First-principles data

Q: What does r2SCAN give for AuLuO2(21-30) (space group P63/mmc, No. 194)?
A: The surface energy is 1.04 J/m².

Task: estimate the Meep, on r²SCAN+rVV10 result for BiScTe2 (space group R-3m).
Answer: wire-grid extinction ratio at 248 nm 23.2 dB and wire-grid transmittance at 248 nm 44 %

Q: What does r²SCAN+rVV10 with the gap of HSE06, with independent particles give for Cd2Ba5Sb4O2 (space group C2/m, No. 12) (gap: HSE06)?
A: The thickness for an optical density of 3 at 193 nm is 63 nm, the film's refractive index n at 193 nm is 1.28 and the film's extinction coefficient k at 193 nm is 1.75.

Q: What does r2SCAN give for the (331) surface of γ-CuBr (space group F-43m) (remark: may be polar)?
A: The surface energy is 0.14 J/m².

Q: What does r2SCAN give for BiNaO3 (space group Pnma, No. 62)?
A: The density is 7.20 g/cm³, the energy above competing phases is 33 meV/atom and the cohesive energy is 3.62 eV/atom.
Experiment gives BiNaO3 (R-3) a density of 6.5 g/cm³ (given as relative density).

Task: estimate the r²SCAN+U result for NiHo2BaO5 (space group Immm, No. 71).
Answer: density 8.28 g/cm³ and energy above competing phases 9 meV/atom

Q: What does Meep, on r²SCAN with the gap of HSE06 give for VHfO4 (space group Cmmm, No. 65)?
A: The wire-grid extinction ratio at 248 nm is 27.8 dB and the wire-grid transmittance at 248 nm is 41 %.

Q: What does r2SCAN give for Mg2Na2O3 (space group P21/c, No. 14)?
A: The bulk modulus is 79 GPa.

Q: What does DD-r²SCANH with spin-orbit coupling give for Sr6GaN5 (space group P63/mcm)?
A: The excess of the least direct gap over the band gap by DD-r2SCANH is 0.00 eV.

Q: What does HSE06 give for La2O4 (space group C2/m, No. 12)?
A: The volume is 15.4 Å³ per atom.

Q: What does perturbation theory (r²SCAN) give for SnCd2SiAs4 (space group I-4, No. 82)?
A: The electronic permittivity, as AMSET was given it is 12.6.

Task: estimate the r2SCAN result for In3Co2Hf3 (space group P-62m, No. 189).
Answer: magnetic moment 0.00 μB per atom